Computed values

crystal, symmetry, case, method, dNN(Pt) at the dislocation core [Å], Löwdin atomic charge of Pt at the dislocation core [e], distance from the dislocation core center to the most stable site [Å], Voronoi excess volume of its most favourable core site before segregation [%]
Ru, No. 194, "Pt substituting for Ru at the basal ⟨a⟩ edge dislocation, slip vector 1/3⟨11-20⟩, slip plane (0001), line sense along ⟨1-100⟩, linear defect density 1 per 9.3 Å", PBEsol, 2.58, 0.25, 1.8, 8.9